Calculated properties

At the HSE06 level, orthorhombic Na₂KSbS₂Se₂ (Fmm2) (remark: doubtful: it includes the strain energy of another functional's geometry) shows a ΔE_mix vs. Fmm2 Na₃SbS₂Se₂ and Fmm2 K₃SbS₂Se₂ of -20.67 meV per atom. At the GGA-PBEsol level, K2NaSbS2Se2 (Fmm2) (remark: doubtful: the cell and its end members may not have kept one structure) shows a ΔE_mix vs. Fmm2 Na₃SbS₂Se₂ and Fmm2 K₃SbS₂Se₂ of -1.973 meV per atom.